Computed values

| Compound | Space group | Theory | Modulus of rigidity (G) [GPa] | E [GPa] |
|---|---|---|---|---|
| Sb3AsTe6 | P21/m | DFT (r2SCAN) | 6 | 16 |
| LiGaGe | P63mc | DFT (r2SCAN) | 47 | 113 |
| orthorhombic TaTi2C3 | Pnma | DFT (r2SCAN) | 220 | 527 |
| orthorhombic Hf3GeN | Cmcm | DFT (r2SCAN) | 102 | 259 |
| rhombohedral Cd5Bi3O12 | R-3 | DFT (r2SCAN) | 35 | 96 |
| rhombohedral CaBa2C6O6N6 | R-3 | DFT (r2SCAN) | 25 | 65 |
| hexagonal PtMg2Ge | P6_3/mmc | DFT (r2SCAN) | 55 | 140 |
| cubic FeTe2 | Pa-3 | DFT (r2SCAN) | 37 | 81 |
| monoclinic NbCrCa2O6 | P2_1/c | r2SCAN+U | 104 | 262 |
| orthorhombic CuErBaS3 | Cmcm | DFT (r2SCAN) | 33 | 85 |
| orthorhombic ZrGeTe4 | Cmc2_1 | r2SCAN+D4 | 18 | 44 |
| MgHf2Ni9 | P4/mmm | DFT (r2SCAN) | 92 | 235 |
| orthorhombic ZnBa2P2 | Ibam | r2SCAN+rVV10 | 23 | 59 |
| monoclinic FeYBa2O5 | P2_1/c | DFT (r2SCAN) | 42 | 106 |
| monoclinic PtMgGd2O6 | P2_1/c | DFT (r2SCAN) | 76 | 200 |
| Bi2MoO6 | Pca21 | r2SCAN+rVV10 | 51 | 118 |